Computed values

crystal & symmetry & theory & result \\
\hline
MgZn2-type TbTc$_{2}$ & - & DFT (r2SCAN) & mean Bader basin volume (Tb) 15.9 Å³; mean Bader basin volume (Tc) 19.5 Å³ \\
Ag$_{7}$Au$_{3}$In$_{2}$ & Cmmm & DFT (r2SCAN) & mean Bader basin volume (Ag) 18.5 Å³; mean Bader basin volume (Au) 21.5 Å³; mean Bader basin volume (In) 21.1 Å³ \\
Sc$_{6}$MgAg$_{5}$ & Immm & DFT (r2SCAN) & mean Bader basin volume (Sc) 12.8 Å³; mean Bader basin volume (Mg) 11.0 Å³; mean Bader basin volume (Ag) 31.2 Å³ \\
CaIr$_{2}$Al$_{3}$ & Cmcm & DFT (r2SCAN) & mean Bader basin volume (Ca) 14.6 Å³; mean Bader basin volume (Ir) 33.5 Å³; mean Bader basin volume (Al) 9.0 Å³ \\
Sr4AuN2 & Cmcm & r2SCAN+rVV10 & mean Bader basin volume (Sr) 20.7 Å³; mean Bader basin volume (Au) 41.3 Å³; mean Bader basin volume (N) 23.2 Å³ \\
Sc5HfAu6 & Immm & DFT (r2SCAN) & mean Bader basin volume (Sc) 11.1 Å³; mean Bader basin volume (Hf) 13.5 Å³; mean Bader basin volume (Au) 27.4 Å³ \\
SrAuIn & P-62m & DFT (r2SCAN) & mean Bader basin volume (Sr) 19.5 Å³; mean Bader basin volume (Au) 32.3 Å³; mean Bader basin volume (In) 27.3 Å³ \\
Zr$_{2}$IrAl & P2$_{1}$/m & DFT (r2SCAN) & mean Bader basin volume (Zr) 15.2 Å³; mean Bader basin volume (Ir) 29.8 Å³; mean Bader basin volume (Al) 16.4 Å³ \\
ThCN & C2/m & DFT (r2SCAN) & mean Bader basin volume (Th) 19.6 Å³; mean Bader basin volume (C) 16.0 Å³; mean Bader basin volume (N) 15.2 Å³ \\
C8H6CuN3 & P21/c & r2SCAN+rVV10 & mean Bader basin volume (Cu) 15.8 Å³; mean Bader basin volume (C) 9.9 Å³; mean Bader basin volume (N) 12.9 Å³; mean Bader basin volume (H) 6.0 Å³ \\
HfCo$_{2}$RuB & P4/mmm & DFT (r2SCAN) & mean Bader basin volume (Hf) 12.6 Å³; mean Bader basin volume (Co) 12.4 Å³; mean Bader basin volume (Ru) 16.7 Å³; mean Bader basin volume (B) 7.0 Å³ \\
NaMnCl$_{4}$ & C2/c & r2SCAN+U+rVV10 & mean Bader basin volume (Na) 9.0 Å³; mean Bader basin volume (Mn) 9.9 Å³; mean Bader basin volume (Cl) 30.3 Å³ \\
LaAuZn3 & Cmcm & DFT (r2SCAN) & mean Bader basin volume (La) 22.8 Å³; mean Bader basin volume (Au) 26.2 Å³; mean Bader basin volume (Zn) 16.9 Å³ \\
Cs$_{2}$Ca$_{2}$P$_{6}$O$_{18}$·2H$_{2}$O & P2$_{1}$/c & DFT (r2SCAN) & mean Bader basin volume (Cs) 37.5 Å³; mean Bader basin volume (Ca) 12.1 Å³; mean Bader basin volume (H) 2.2 Å³; mean Bader basin volume (P) 2.9 Å³; mean Bader basin volume (O) 18.0 Å³ \\
Hf9Re4Fe & P63/mmc & DFT (r2SCAN) & mean Bader basin volume (Hf) 17.0 Å³; mean Bader basin volume (Re) 22.8 Å³; mean Bader basin volume (Fe) 22.0 Å³ \\
TlThCl$_{5}$ & Immm & r2SCAN+rVV10 & mean Bader basin volume (Tl) 34.1 Å³; mean Bader basin volume (Th) 20.2 Å³; mean Bader basin volume (Cl) 35.5 Å³ \\
TiPt$_{5}$ & Cmmm & DFT (r2SCAN) & mean Bader basin volume (Ti) 8.6 Å³; mean Bader basin volume (Pt) 16.5 Å³ \\
Cs$_{3}$Y$_{2}$I$_{9}$ & P6$_{3}$/mmc & r2SCAN+rVV10 & mean Bader basin volume (Cs) 43.0 Å³; mean Bader basin volume (Y) 15.7 Å³; mean Bader basin volume (I) 52.8 Å³ \\
Ag5Cl8 & C2/m & r2SCAN+rVV10 & mean Bader basin volume (Ag) 17.4 Å³; mean Bader basin volume (Cl) 26.9 Å³ \\
SrCaY4S8 & R3m & r2SCAN+rVV10 & mean Bader basin volume (Sr) 18.0 Å³; mean Bader basin volume (Ca) 15.8 Å³; mean Bader basin volume (Y) 15.5 Å³; mean Bader basin volume (S) 35.9 Å³ \\
HfAgAuIn & F-43m & DFT (r2SCAN) & mean Bader basin volume (Hf) 14.5 Å³; mean Bader basin volume (Ag) 19.8 Å³; mean Bader basin volume (Au) 23.7 Å³; mean Bader basin volume (In) 18.0 Å³ \\
Y$_{5}$Se & Cm & DFT (r2SCAN) & mean Bader basin volume (Y) 30.1 Å³; mean Bader basin volume (Se) 30.9 Å³ \\
Cs$_{2}$Ag$_{2}$CdCl$_{6}$ & R-3m & r2SCAN+rVV10 & mean Bader basin volume (Cs) 39.8 Å³; mean Bader basin volume (Ag) 22.2 Å³; mean Bader basin volume (Cd) 15.6 Å³; mean Bader basin volume (Cl) 31.7 Å³ \\
NaTl$_{2}$PuCl$_{6}$ & P2$_{1}$/c & r2SCAN+U & mean Bader basin volume (Na) 9.3 Å³; mean Bader basin volume (Tl) 32.5 Å³; mean Bader basin volume (Pu) 20.2 Å³; mean Bader basin volume (Cl) 33.9 Å³ \\
InGa & Pmmm & DFT (r2SCAN) & mean Bader basin volume (In) 23.2 Å³; mean Bader basin volume (Ga) 21.1 Å³ \\
LaPtSiN & P4/nmm & DFT (r2SCAN) & mean Bader basin volume (La) 20.4 Å³; mean Bader basin volume (Pt) 21.4 Å³; mean Bader basin volume (Si) 8.5 Å³; mean Bader basin volume (N) 16.7 Å³ \\
La$_{2}$PdCu$_{3}$Sn$_{4}$ & P-4m2 & DFT (r2SCAN) & mean Bader basin volume (La) 23.5 Å³; mean Bader basin volume (Pd) 21.7 Å³; mean Bader basin volume (Cu) 17.1 Å³; mean Bader basin volume (Sn) 24.5 Å³ \\
Ba$_{3}$ZnGe$_{2}$O$_{8}$ & P-3m1 & DFT (r2SCAN) & mean Bader basin volume (Ba) 22.9 Å³; mean Bader basin volume (Zn) 8.9 Å³; mean Bader basin volume (Ge) 7.7 Å³; mean Bader basin volume (O) 14.6 Å³ \\
RbUO$_{3}$F & P2$_{1}$/m & DFT (r2SCAN) & mean Bader basin volume (Rb) 25.2 Å³; mean Bader basin volume (U) 14.3 Å³; mean Bader basin volume (O) 15.6 Å³; mean Bader basin volume (F) 12.8 Å³ \\
Nd$_{2}$Zn$_{3}$Ge$_{6}$ & Cmcm & DFT (r2SCAN) & mean Bader basin volume (Nd) 20.2 Å³; mean Bader basin volume (Zn) 15.2 Å³; mean Bader basin volume (Ge) 21.8 Å³ \\
Na$_{3}$Tl$_{3}$CdCl$_{8}$ & R-3m & r2SCAN+rVV10 & mean Bader basin volume (Na) 9.2 Å³; mean Bader basin volume (Tl) 31.2 Å³; mean Bader basin volume (Cd) 16.0 Å³; mean Bader basin volume (Cl) 32.5 Å³ \\
lead indium tantalate (Pb$_{2}$InTaO$_{6}$) & C2/m & DFT (r2SCAN) & mean Bader basin volume (Pb) 19.8 Å³; mean Bader basin volume (In) 11.1 Å³; mean Bader basin volume (Ta) 8.9 Å³; mean Bader basin volume (O) 12.9 Å³ \\